First-principles data

According to r2SCAN+rVV10, an O atom (in C11H10Co2O5; bonded to C; O-C 1.16 Å; one of 4 alike) of the adsorbed product of the step CCTBA → CO* + C11H10Co2O5* (CCTBA dissociates at its Co-C bond) on clean Cu(111) (adsorbed at a surface density of 1.14 × 10¹⁴ per cm²) (remark: the product may have lower forms) has a height above the adsorbate-free surface's top heavy atom of 2.8 Å.

According to r2SCAN+rVV10, an F atom (bonded to W, and to Ga of the surface; F-W 2.07 Å, F-surface Ga 1.98 Å) of intact adsorbed WF6 on clean GaN(10$\bar{1}$0) (adsorbed at a surface density of 1.01 × 10¹⁴ per cm²) (remark: partly dissociated, with a bond stretched by over 18%) has a height above the adsorbate-free surface's top heavy atom of 1.5 Å.

At the r2SCAN+rVV10 level, a Cl atom (bonded to Nb, and to Hf of the surface; Cl-Nb 2.51 Å, Cl-surface Hf 2.61 Å) of intact adsorbed NbCl5 on hydroxylated monoclinic HfO2(-111), with 2.3 terminal OH and 2.3 bridging OH per nm² (coverage 0.76 per nm²) (remark: a bond of the surface opens) shows a height above the adsorbate-free surface's top heavy atom of 1.0 Å.

At the r2SCAN+rVV10 level, an F atom (bonded to Mo; F-Mo 1.84 Å; one of 2 alike) of intact adsorbed MoF6 on (001)-oriented anatase TiO$_2$ after surface hydroxylation (4.7 × 10¹⁴ terminal OH groups/cm²) (adsorbed at a surface density of 0.78 × 10¹⁴ per cm²) (remark: the real surface's full reconstruction is left out; at best metastable, as a reacted form is lower) shows a height above the adsorbate-free surface's top heavy atom of 2.5 Å.

At the r2SCAN+rVV10 level, a Cl atom (bonded to Nb; Cl-Nb 2.37 Å) of intact adsorbed NbCl5 on Al$_2$O$_3$(0001) (α phase, clean surface) (adsorbed at a surface density of 0.73 × 10¹⁴ per cm²) (remark: at best metastable, as a reacted form is lower) shows a height above the adsorbate-free surface's top heavy atom of 2.3 Å.

At the r2SCAN+rVV10 level, an F atom (in F5Mo; bonded to Mo; F-Mo 1.84 Å; one of 3 alike) of reacted MoF6 (split into F5Mo (on O and Y) and F (on Y)) on C-type (bixbyite) Y$_2$O$_3$(111) without adsorbates (adsorbed at a surface density of 0.52 × 10¹⁴ per cm²) (remark: other products may be lower) shows a height above the adsorbate-free surface's top heavy atom of 2.5 Å.

At the r2SCAN+rVV10 level, a Ru atom (bonded to H and 6 C, and to 2 Si and Ni of the surface) of intact adsorbed RuCp2 on bare NiSi (010) substrate (Pnma axes, b < a, c) (adsorbed at a surface density of 0.89 × 10¹⁴ per cm²) (remark: the thin slab distorts; the surface is metastable, as it has a lower form; partly dissociated, with a bond stretched by over 18%) shows a height above the adsorbate-free surface's top heavy atom of 1.6 Å.

According to r2SCAN+rVV10, a Xe atom (no bond to the surface) of reacted XeF2 (split into Xe (with no bond to the surface) and 2 × F (on Ta)) on clean Ta(110) (adsorbed at a surface density of 0.81 × 10¹⁴ per cm²) (remark: other products may be lower) has a height above the adsorbate-free surface's top heavy atom of 3.6 Å.

At the r2SCAN+rVV10 level, a Cl atom (bonded to W, and to Ta of the surface; Cl-W 2.51 Å, Cl-surface Ta 2.46 Å; one of 2 alike) of intact adsorbed WCl5 on adsorbate-free cubic-phase TaN(100) with structural distortion (adsorbed at a surface density of 0.65 × 10¹⁴ per cm²) (remark: the thin slab distorts; the surface is metastable, as it has a lower form) shows a height above the adsorbate-free surface's top heavy atom of 1.8 Å.